Simulation summary

## gas-phase ion-pair formation e⁻ + AlCl2(OiPr) → AlCl2⁻ + OiPr⁺ (rearranged) + e⁻
B2GP-PLYP-D3(BJ)//ωB97X-D3(BJ) results
remark: not checked against measurements
thermochemical reaction threshold ΔE(0 K): 8.29 eV

## MoClBr⁺ + Br dissociation pathway of isolated MoClBr2⁺
ωB97M-V//ωB97X-D3(BJ) results
remark: not checked against measurements
dissociation energy D_0: 2.91 eV

## Ca substituting for Ga at the 180° domain wall on (10-10) in wurtzite GaN, zigzag inversion domain boundary (IDB*), charge state q = -1, one defect per 99 Å² of wall, planar wall motion
PBEsol on r2SCAN+rVV10 geometries results
remark: not checked against measurements; uncorrected for its images' field, which can attract the wall
energy barrier for the domain wall to step through the defect in the easier direction: 3.235 eV
energy barrier for the domain wall to step through the defect in the harder direction: 3.599 eV
overall migration barrier of the domain wall past the defect in the easier direction: 3.568 eV
overall barrier to wall passage through the defect, higher-barrier direction: 3.599 eV

## gaseous [V(NEtMe)4]2
ωB97M-V//PBE0-D3(BJ) results
remark: spin-contaminated; a ground state's spin is unsure
relative energy of the triplet state (singlet = 0): 0.2 kJ/mol

## Be + Cr system (two neutral atoms in free space), most stable electronic state found, E = 0 for the dissociated atoms
scalar-relativistic MP2 results
remark: not checked against measurements
interaction potential at an internuclear distance of 0.3 Å: 895.9 eV
interaction potential at an internuclear distance of 0.35 Å: 612.4 eV
interaction potential at an internuclear distance of 0.4 Å: 435.5 eV
interaction potential at an internuclear distance of 0.45 Å: 320.6 eV
interaction potential at an internuclear distance of 0.5 Å: 242.3 eV
interaction potential at an internuclear distance of 0.6 Å: 143.2 eV

## gas-phase reaction GaH2(OH) → GaH(OH) + H
a collision-limit estimate on PBE0-D3(BJ) results
remark: not checked against measurements
log10 of an upper bound on the high-pressure rate constant in s⁻¹ at 200 °C: -18.3
log10 of an upper bound on the high-pressure rate constant in s⁻¹ at 300 °C: -12.2
log10 of an upper bound on the high-pressure rate constant in s⁻¹ at 400 °C: -7.9

## α-quartz SiO2 (P3221), C on Si's site next to interstitial Cu, charge 0, spin 1/2, about C2 symmetry, nucleus: O with 2 Si at 1.61 Å, 3.14 Å from the atom with the most spin, mean of 2 alike
r2SCAN on HSE06 geometries results
remark: in a test radical the isotropic part was over 25% off the all-electron value
¹⁷O A_iso: -1.43 MHz
anisotropic ¹⁷O hyperfine coupling constant b (A∥ = a + 2b): -0.59 MHz

## surface reaction TiF4* + AlCl3* → AlCl3F* + TiF3* on the Al-terminated γ-TiAl(110) surface
optB88-vdW//rev-vdW-DF2 results
remark: the same calculation in rev-vdW-DF2 missed its lab check
Ea relative to separately adsorbed reactants: 0.87 eV

## MoSi2 (I4/mmm), slip by 1/2[1-11] on the (110) plane, slip between atomic layers 2.28 Å apart, 2% in-plane biaxial compression
LDA on r2SCAN geometries results
remark: not checked against measurements
unstable stacking fault energy γ_usf with in-plane relaxation also allowed: 2208 mJ/m²

## non-crystalline InGaZnO4, Ga atom (bonded to 4 O; 3.27 Å from the defect) at an O vacancy holding one H (charge +1; as H on metal; the missing O was bonded to 3 In and 1 Zn; nearest metals Zn at 1.8 Å, In at 2.2 Å, In at 2.3 Å, In at 2.5 Å and Zn at 3.0 Å)
HSE06 on r2SCAN geometries results
remark: such values missed their lab check; a learned potential made the glass
C_Q(⁷¹Ga): -20.5 MHz

## L12 HfRh3
r2SCAN results
lattice parameter a: 3.9162 Å
measured: a = 3.916 Å (Cu3Au type)

## Zr2Si (I4/mcm), interstitial O
r2SCAN + defect scattering theory results
remark: not checked against measurements
Tr(Δρ0)/(3c) (c → 0): 31.5 μΩ cm per at.%
residual resistivity increase per at.% of defects along [100], dilute limit: 40.5 μΩ cm per at.%
dilute-limit defect resistivity per at.% for current along c: 13.7 μΩ cm per at.%